Calculated properties

When As substituting for Si in WSi (P4/nmm) (1 in 16) is calculated with DFT (LDA) (remark: doubtful: it includes the strain energy of another functional's geometry), the substitution energy is 0.74 eV.

We ran DFT-r2SCAN on Y substituting for Hf (12-fold site) in Hf5Te4 (I4/m) (6.67% Y) and found that its density of states within about 0.4 eV of the Fermi level is 0.571 states/eV per atom.